| formula | system | theory | remark | result |
|---|---|---|---|---|
| bilayer of SnSSe (Se-Sn-S from the bottom) on SnSSe (S-Sn-Se from the bottom) in AbC CaB stacking | stacking sequence read from the bottom up, capital letters denote anions | DFT (LDA) | not checked against measurements | relative energy with respect to AbC AbC stacking 88.20 meV per unit cell; d_int (distance between the layers' facing atomic planes) 3.686 Å |
| parallel bilayer of CdI2-type ZnCl2 on PtS2 with its upper layer shifted 1/6 of the cell's long diagonal from AbC CaB stacking | strain-matched to a common lattice, stacking letters run upward with anion sites capitalized, AbC AbC falls at 1/3 | r2SCAN+rVV10 | not checked against measurements | relative energy with respect to AbC AbC stacking 36.72 meV per unit cell; d_int (distance between the layers' facing atomic planes) 3.457 Å; potential step (top vacuum minus bottom vacuum) 97.8 mV |
| monolayer SnSSe on monolayer SnSe₂, S-Sn-Se from the bottom, in AbC BcA stacking | stacking listed bottom to top, anions in uppercase, layers strained to a common in-plane lattice constant | rev-vdW-DF2 | not checked against measurements; sensitive to the choice of valence shells | relative energy with respect to AbC AbC stacking 33.18 meV per unit cell; d_int (distance between the layers' facing atomic planes) 3.063 Å |
| a bilayer of BiTeCl (Te-Bi-Cl from the bottom) in AbC CaB stacking | sites lettered from the bottom, anions in capitals | r2SCAN+rVV10 | not checked against measurements | relative energy with respect to AbC AbC stacking 85.52 meV per unit cell; d_int (distance between the layers' facing atomic planes) 3.884 Å; potential step (top vacuum minus bottom vacuum) -1965.0 mV |